Calculations on the second activated complex formed as HF splits the germanium–selenium bond of GeH2(OH)-SeGeH3 (a cluster mimicking GeSe) in aqueous solution (3 further explicit waters, etchant at 1 mol/L, associative path; at this point: Ge-Se breaks) with B3LYP-D4/C-PCM yield a germanium–selenium separation along the bond to the leaving group of 3.674 Å and an imaginary frequency magnitude of 41 cm-1.